Simulation summary

r²SCAN+U predicts that NpSrF$_6$ [Fm$\bar{3}$m, No. 225] has a total magnetic moment per atom of 0.4 Bohr magnetons per atom.